Calculated properties

Task: estimate the DFT-HSE06 result for inverse Heusler Mn2CoAl [F-43m] (remark: doubtful).
Answer: computed band gap 0.00 eV

Task: estimate the mTASK result for Pb3CdZr5 [No. 193] ((0001) in-plane biaxial strain of +0.5%).
Answer: computed band gap 0.00 eV